{"compound": "Ba2Te2Se5", "space_group": "Imma", "method": "r2SCAN+rVV10", "formation energy [eV/atom]": -1.00}
{"compound": "rubidium copper plutonium selenide (RbCuPu₂Se₄)", "space_group": "Cmcm", "method": "r2SCAN+rVV10", "formation energy [eV/atom]": -1.57}
{"compound": "gold gallium telluride (AuGaTe₄)", "space_group": "C2/m", "method": "r2SCAN+rVV10", "formation energy [eV/atom]": -0.11}
{"compound": "lithium palladium antimonide (Li₃Pd₂Sb)", "space_group": "I4₁/amd", "method": "r2SCAN", "formation energy [eV/atom]": -0.57}
{"compound": "NaLaGa4", "space_group": "P-6m2", "method": "r2SCAN", "formation energy [eV/atom]": -0.52}
{"compound": "francium copper chloride (FrCuCl₆)", "space_group": "P-1", "method": "r2SCAN+rVV10", "formation energy [eV/atom]": -0.93}
{"compound": "intermetallic MoCr₄Al", "space_group": "F-43m", "method": "r2SCAN", "formation energy [eV/atom]": 0.13}
{"compound": "intermetallic BaMg₄Ga₄", "space_group": "P4₂/nmc", "method": "r2SCAN", "formation energy [eV/atom]": -0.28}
{"compound": "Os(NH3)4(NO)Cl3", "space_group": "I4mm", "method": "r2SCAN+rVV10", "formation energy [eV/atom]": -0.59}
{"compound": "intermetallic RuIr₂", "space_group": "I4/mmm", "method": "r2SCAN", "formation energy [eV/atom]": -0.04}
{"compound": "RbKAuP", "space_group": "P21/m", "method": "r2SCAN+rVV10", "formation energy [eV/atom]": -0.56}
{"compound": "Y2CoRuSi2", "space_group": "P-4m2", "method": "r2SCAN", "formation energy [eV/atom]": -0.80}
{"compound": "intermetallic ZrNbCo", "space_group": "Ima2", "method": "r2SCAN", "formation energy [eV/atom]": -0.09}
{"compound": "cesium zinc bromide (CsZn₂Br₅)", "space_group": "P2₁/m", "method": "r2SCAN+rVV10", "formation energy [eV/atom]": -1.26}
{"compound": "intermetallic Pd₆AuBi₂", "space_group": "C2/m", "method": "r2SCAN", "formation energy [eV/atom]": -0.21}
{"compound": "Sc₂Tl₂TeS₆", "space_group": "C2/m", "method": "r2SCAN+rVV10", "formation energy [eV/atom]": -1.15}
{"compound": "strontium silver gallium silicide (SrAg₂GaSi)", "space_group": "I4mm", "method": "r2SCAN", "formation energy [eV/atom]": -0.32}
{"compound": "HfZr3As4", "space_group": "P3m1", "method": "r2SCAN", "formation energy [eV/atom]": -1.29}
{"compound": "intermetallic Ba₈Pt₂Ag₃", "space_group": "C2/m", "method": "r2SCAN", "formation energy [eV/atom]": -0.40}
{"compound": "C₂₀H₂₂N₄O₆S₂", "space_group": "P-1", "method": "r2SCAN+rVV10", "formation energy [eV/atom]": -0.21}
{"compound": "intermetallic Cu₆AuZn₂", "space_group": "C2/m", "method": "r2SCAN", "formation energy [eV/atom]": -0.08}
{"compound": "Fe₂GeO₅", "space_group": "Cmcm", "method": "r2SCAN+U", "formation energy [eV/atom]": -1.74}
{"compound": "Y2ScCu2", "space_group": "P4/mbm", "method": "r2SCAN", "formation energy [eV/atom]": -0.14}
{"compound": "YHf2Cu6", "space_group": "P6/mmm", "method": "r2SCAN", "formation energy [eV/atom]": -0.12}